Simulation summary

Task: estimate the Boltzmann equation in PET-MAD, on a structure that the potential relaxed and DFT didn't result for ordered Mg0.25Zn0.75O in No. 160 (temperature: 300, grain: 20).
Answer: mean LTC at room temperature (phonon Boltzmann equation, machine-learned force field) 36.23 W m⁻¹ K⁻¹, lattice contribution to the thermal conductivity at room temperature, maximum over all directions (Boltzmann transport, machine-learnt potential) 41.96 W m⁻¹ K⁻¹, MLIP-BTE phonon thermal conductivity at room temperature, minimised over all directions 24.77 W m⁻¹ K⁻¹, max/min LTC anisotropy at room temperature (MLIP-BTE) 1.69, mean lattice contribution to the thermal conductivity at room temperature with all elements monoisotopic (Boltzmann equation, machine-learnt potential) 39.71 W m⁻¹ K⁻¹ and MLIP-BTE average phonon linewidth normalized by frequency at room temperature 0.75 %

Task: estimate the r2SCAN meta-GGA result for DyFe2Co9 in P4/mbm.
Answer: average volume per atom 12.4 Å³ per atom